Computed values

gaseous Ta(NH2)4, name: tetraamidotantalum by r2SCAN-D4//ωB97X-D3(BJ) (remark: not checked against measurements; the ion is at best metastable) → electron affinity E(optimized neutral) − E(optimized anion) -0.31 eV, vertical electron detachment energy of the anion 0.37 eV
gaseous IrMeCl3, name: trichloro(methyl)iridium by ωB97M-V//ωB97X-D3(BJ) (remark: not checked against measurements; a ground state's spin is unsure) → electron affinity E(optimized neutral) − E(optimized anion) 3.48 eV, vertical electron detachment energy of the anion 3.68 eV
gaseous Ta(SiMe3)F3, name: trifluoro(trimethylsilyl)tantalum by ωB97M-V//ωB97X-D3(BJ) (remark: not checked against measurements) → electron affinity E(optimized neutral) − E(optimized anion) 1.19 eV
gaseous SiMe3Br, name: bromotrimethylsilane by PBE0-D3(BJ)//ωB97X-D3(BJ) (remark: not checked against measurements; the ion is at best metastable) → EA (adiabatic, anion made up of loosely associated fragments) -0.54 eV, VDE of the anion (dissociated into weakly bound fragments) 3.32 eV